compound; symmetry; case; theory; remark; result
Nb5TaC6; Pmm2, #25; on the lattice of TaNb5N6; GGA-PBEsol; -; electronic density of states near the Fermi level (within about 0.4 eV) 0.689 states/eV per atom
W4TaZrN6; P3m1, #156; -; GGA-PBEsol; -; electronic density of states near the Fermi level (within about 0.4 eV) 0.426 states/eV per atom
AgInO; Cmme, #67; -; revPBE+D3; -; electronic density of states near the Fermi level (within about 0.4 eV) 0.123 states/eV per atom
Ge5C7; P3m1, #156; -; DFT-LDA; -; electronic density of states near the Fermi level (within about 0.4 eV) 0.147 states/eV per atom
Al2Mg; Cmmm, #65; -; r²SCAN; -; "electronic density of states near the Fermi level (within about 0.4 eV) 0.359 states/eV per atom; total energy with respect to the I4/mmm-ordered phase -8.968 meV atom⁻¹"
ZrNb3O8; Cm; on the lattice of ZrTi3O8; GGA-PBE; -; electronic density of states near the Fermi level (within about 0.4 eV) 0.246 states/eV per atom
Pb3Ru2S7; C2/m; at 1 GPa; r²SCAN; -; electronic density of states near the Fermi level (within about 0.4 eV) 0.512 states/eV per atom
Al12MoWTa2; Pmmm, #47; +3% shear strain between [001] and [010]; DFT-LDA; doubtful; electronic density of states near the Fermi level (within about 0.4 eV) 0.376 states/eV per atom
TiZrH2; Pm, #6; -1.5% biaxial strain in the (001) plane; GGA-PBE; -; "electronic density of states near the Fermi level (within about 0.4 eV) 0.628 states/eV per atom; strain energy 3.550 meV atom⁻¹; mean in-plane normal stress in the tension-positive convention -3.051 GPa"
AlCo2W; Fm-3m, #225; no spin; GGA-PBEsol; doubtful; electronic density of states near the Fermi level (within about 0.4 eV) 1.302 states/eV per atom
Ge2GaSb3Se8; C222, #21; -; GGA-PBE; -; electronic density of states near the Fermi level (within about 0.4 eV) 0.336 states/eV per atom
Mo2Fe; P-3m1, #164; P-3m1 order with 67% unlike pairs; GGA-PBEsol; -; "electronic density of states near the Fermi level (within about 0.4 eV) 0.958 states/eV per atom; spin polarisation of the electronic states near the Fermi level 24.13 %; largest single-site spin moment (m_max) 1.916 μ_B; total energy with respect to the P-3m1 configuration with 50% unlike-atom pairs 14.25 meV atom⁻¹"
SnCoRu2; P42/mmc, #131; -; GGA-PBEsol; -; "electronic density of states near the Fermi level (within about 0.4 eV) 1.313 states/eV per atom; spin polarisation of the electronic states near the Fermi level -27.88 %; largest single-site spin moment (m_max) 1.976 μ_B; total energy with respect to the Fm-3m-ordered phase 47.96 meV atom⁻¹"
Pt2SSe3; P2/m, #10; -; DFT-LDA; -; electronic density of states near the Fermi level (within about 0.4 eV) 0.285 states/eV per atom
PbLi2GeS4; P-421m, #113; -; GGA-PBEsol; -; "electronic density of states near the Fermi level (within about 0.4 eV) 0.198 states/eV per atom; total energy with respect to the I-42m-ordered phase 256.6 meV atom⁻¹"
Mo5Ti3N8; Pmm2, #25; +3% uniaxial strain along [001]; revPBE; -; electronic density of states near the Fermi level (within about 0.4 eV) 0.343 states/eV per atom
NiCo3Si8; Cmmm, #65; -1.5% biaxial strain in the (001) plane; GGA-PBEsol; -; "electronic density of states near the Fermi level (within about 0.4 eV) 0.265 states/eV per atom; strain energy 5.930 meV atom⁻¹; mean in-plane normal stress in the tension-positive convention -5.084 GPa"
MoWO5; Amm2, #38; -; GGA-PBEsol; -; electronic density of states near the Fermi level (within about 0.4 eV) 0.334 states/eV per atom
Ta5Hf2N7; C2/m, #12; -; r²SCAN; -; electronic density of states near the Fermi level (within about 0.4 eV) 0.335 states/eV per atom
VMnFe4; P-6m2; +1.5% biaxial strain in the (0001) plane; WC; doubtful: the average over energy may be far from the value at the Fermi level itself, and can even change the other way; "electronic density of states near the Fermi level (within about 0.4 eV) 1.234 states/eV per atom; spin polarisation of the electronic states near the Fermi level -3.62 %"
NiOs3Sb3As5; Pm, #6; -; AM05; doubtful: the average over energy may be far from the value at the Fermi level itself, and can even change the other way; electronic density of states near the Fermi level (within about 0.4 eV) 0.280 states/eV per atom
SnTi2WS8; C2/m, #12; +1% uniaxial strain along [001]; MS2; -; electronic density of states near the Fermi level (within about 0.4 eV) 0.366 states/eV per atom
HfTa7N8; Cmmm; -; r2SCAN+rVV10; -; electronic density of states near the Fermi level (within about 0.4 eV) 0.363 states/eV per atom
FeCoO2; P3m1; -1.5% uniaxial strain along [0001]; vdW-DF-C09; -; "electronic density of states near the Fermi level (within about 0.4 eV) 1.041 states/eV per atom; spin polarisation of the electronic states near the Fermi level -63.99 %; largest single-site spin moment (m_max) 3.612 μ_B"
CaCo6Ge3Si3; P-6m2; at 3 GPa; RPBE; -; electronic density of states near the Fermi level (within about 0.4 eV) 0.608 states/eV per atom
SnVS4; P2/m, #10; on the lattice of VSnSe4; PBE+D3(BJ); -; "electronic density of states near the Fermi level (within about 0.4 eV) 0.603 states/eV per atom; largest single-site spin moment (m_max) 0.833 μ_B"
V4TiSi3; I4/mcm, #140; +2.4% biaxial strain in the (001) plane, other dimensions held; GGA-PBE; doubtful: the average over energy may be far from the value at the Fermi level itself, and can even change the other way; electronic density of states near the Fermi level (within about 0.4 eV) 0.876 states/eV per atom
BiSnAu10; C2, #5; +1.6% uniaxial strain along [100]; GGA-PBEsol; -; electronic density of states near the Fermi level (within about 0.4 eV) 0.310 states/eV per atom
FeNiO2; C2/m; -2.25% uniaxial strain along [010]; GGA-PBEsol; doubtful; electronic density of states near the Fermi level (within about 0.4 eV) 0.699 states/eV per atom
Zn6PrLaSi4; P6/mmm, #191; -; GGA-PBEsol; doubtful; electronic density of states near the Fermi level (within about 0.4 eV) 0.909 states/eV per atom
TiTa5C6; C2/m, #12; -; GGA-PBEsol; -; electronic density of states near the Fermi level (within about 0.4 eV) 0.313 states/eV per atom
Co8Ge5Si3; R3, #146; +6.75% shear strain between [0001] and [1-100]; GGA-PBEsol; -; electronic density of states near the Fermi level (within about 0.4 eV) 0.470 states/eV per atom